First-principles data

GW (G₀W₀@r²SCAN) run on TiSrBaS₄ in P2₁/m, monoclinic finished: calculated bandgap = 3.71 eV